Simulation summary

Task: estimate the PBE result for InNaO (P4/mmm) (-0.75% biaxial strain in the (001) plane).
Answer: unit-cell edge length a 3.391 Å, unit-cell edge length c 4.517 Å, density 4.917 g/cm3, mean nearest-neighbour (NN) spacing 2.305 Å, distance from oxygen to the closest atom in its first coordination shell 2.259 Å and maximum distance from O to its first-shell neighbors 2.398 Å

Task: estimate the LDA result for hexagonal Au<sub>3</sub>Sn (#187).
Answer: unit-cell edge length a 2.995 Å, unit-cell edge length c 9.420 Å, density 16.10 g/cm3 and mean nearest-neighbour (NN) spacing 2.875 Å

Task: estimate the PBEsol result for tetragonal ordered Cd<sub>0.5</sub>Hg<sub>0.5</sub>Se (#115).
Answer: unit-cell edge length a 4.333 Å, unit-cell edge length c 6.103 Å, density 6.827 g/cm3, mean nearest-neighbour (NN) spacing 2.645 Å, distance from cadmium to the closest atom in its first coordination shell 2.640 Å and maximum distance from Cd to its first-shell neighbors 2.640 Å

Task: estimate the r2SCAN result for cubic MgS<sub>8</sub>Y<sub>4</sub>Zn (#216) (under uniaxial strain of -0.75% in the [111] direction).
Answer: unit-cell edge length a 11.04 Å, density 3.464 g/cm3, mean nearest-neighbour (NN) spacing 2.518 Å, distance from magnesium to the closest atom in its first coordination shell 2.465 Å, maximum distance from Mg to its first-shell neighbors 2.472 Å and average transverse strain 0.218 %

Q: What does PBEsol give for rhombohedral InO<sub>3</sub>Sc (#160)?
A: The unit-cell edge length a is 3.424 Å, the unit-cell edge length c is 18.90 Å, the density is 5.393 g/cm3 and the mean nearest-neighbour (NN) spacing is 2.081 Å.

Q: What does PBE give for rhombohedral GaIn<sub>3</sub>Li<sub>4</sub>Se<sub>8</sub> (#160) (-0.5% biaxial strain parallel to (0001))?
A: The unit-cell edge length a is 8.325 Å, the unit-cell edge length c is 20.91 Å, the density is 4.261 g/cm3, the mean nearest-neighbour (NN) spacing is 2.485 Å, the distance from gallium to the closest atom in its first coordination shell is 2.327 Å and the maximum distance from Ga to its first-shell neighbors is 2.566 Å.

Task: estimate the PBEsol result for NiAg2Cu4 (I4mm) (-3% biaxial strain in the (001) plane).
Answer: unit-cell edge length a 2.679 Å, unit-cell edge length c 24.60 Å, density 9.948 g/cm3, mean nearest-neighbour (NN) spacing 2.517 Å, distance from nickel to the closest atom in its first coordination shell 2.435 Å and maximum distance from Ni to its first-shell neighbors 2.435 Å

Q: What does PBEsol give for cubic I<sub>6</sub>NbTi (#225) (at p = 1 GPa)?
A: The unit-cell edge length a is 10.94 Å, the density is 4.574 g/cm3, the mean nearest-neighbour (NN) spacing is 2.727 Å and the I-site bond length averaged over the 2 nearest neighbours is 2.736 Å.

Q: What does PBE give for orthorhombic AsClCuGa (#24)?
A: The unit-cell edge length a is 5.794 Å, the unit-cell edge length c is 10.76 Å, the density is 4.361 g/cm3 and the mean nearest-neighbour (NN) spacing is 2.417 Å.

Q: What does PBE give for orthorhombic Au<sub>5</sub>Cs<sub>2</sub>Ni<sub>2</sub>Rb (#38)?
A: The unit-cell edge length a is 7.090 Å, the lattice parameter b is 5.972 Å and the unit-cell edge length c is 12.80 Å.

Q: What does PBE give for orthorhombic AgCuS (#62) (under uniaxial strain of +1% in the [010] direction)?
A: The unit-cell edge length a is 8.323 Å, the lattice parameter b is 4.065 Å, the unit-cell edge length c is 6.607 Å, the density is 6.047 g/cm3, the mean nearest-neighbour (NN) spacing is 2.334 Å and the distance from copper to the closest atom in its first coordination shell is 2.263 Å.
Measurements on unstrained AgCuS (stromeyerite, Cmcm) find a density of 6.33 g/cm³ (calculated from X-ray cell).

Q: What does rev-vdW-DF2 give for orthorhombic AlBN<sub>2</sub> (#59)?
A: The unit-cell edge length a is 2.768 Å, the lattice parameter b is 5.425 Å, the unit-cell edge length c is 5.052 Å, the density is 2.881 g/cm3, the mean nearest-neighbour (NN) spacing is 1.556 Å and the distance from nitrogen to the closest atom in its first coordination shell is 1.456 Å.